Calculated properties

Compound  Symmetry  Method  ΔEf per S atom (RPA) [eV]
rock-salt MgS  Fm-3m  derived from the RPA on formation and cohesion (on PBEsol's orbitals)  -3.43
wurtzite SZn  -  derived from the RPA on formation and cohesion (on PBEsol's orbitals)  -1.98
monoclinic Cu₂S₃Si  -  derived from the RPA on formation and cohesion (on PBEsol's orbitals)  -1.12
chalcopyrite CuGaS₂  -  derived from the RPA on formation and cohesion (on PBEsol's orbitals)  -1.43
Cu₂S₃Se  No. 148  derived from the RPA on formation and cohesion (on PBEsol's orbitals)  -0.28
AlCu₃S₄  No. 121  derived from the RPA on formation and cohesion (on PBEsol's orbitals)  -1.15
CuS2  C2/m  derived from the RPA on formation and cohesion (on PBEsol's orbitals)  -0.20